formula & symmetry & case & theory & remark & result & expt. \\
\hline
ScCsSTe & R3m & - & WC & - & electron band mass 0.50 m_0 & - \\
TaFePtPd & I-4m2 & -1% biaxial strain in the (001) plane & DFT (r2SCAN) & without LO-TO splitting & maximum zone-center phonon frequency (no LO-TO splitting) 187 cm⁻¹ & - \\
tetragonal YNbO4 & I41/a & +2.4% biaxial strain in the (001) plane & DFT-PBEsol & without LO-TO splitting & maximum zone-center phonon frequency (no LO-TO splitting) 769 cm⁻¹ & unstrained YNbO4 (M fergusonite (monoclinic), C2/c): highest zone-centre phonon 832 cm⁻¹ (Raman-active modes only, Raman spectroscopy) \\
AlIn$_2$N$_2$As & P3m1 & - & HISS & - & volume per atom 17.0 Å³/atom & - \\
TlRu$_2$Sc$_3$ & P4/mmm & - & DFT (r2SCAN) & - & density of states N(E) averaged over approximately E$_F$ ± 0.4 eV 0.424 states/eV per atom & - \\
AlLuSi & I4$_1$md & - & vdW-DF-cx & - & E$_f$ -0.51 eV per atom & - \\
Li2BeS2 & Ibam & - & PET-OMAD-S (machine-learned potential) & - & E$_f$ -1.21 eV per atom & - \\
CaCd2As2 & I4/mmm & on the lattice of CaAg2As2 & DFT (r2SCAN) & - & density of states N(E) averaged over approximately E$_F$ ± 0.2 eV 0.201 states/eV per atom; Drude plasma energy ħω_p averaged over directions 3.804 eV; basal-plane Drude plasma energy ħω_p 2.560 eV; ħω_p,c 5.504 eV; mean ρ$_0$ × λ over crystal directions 29.32 10⁻¹⁶ Ω m²; (ρλ)_ab 50.36 10⁻¹⁶ Ω m² & - \\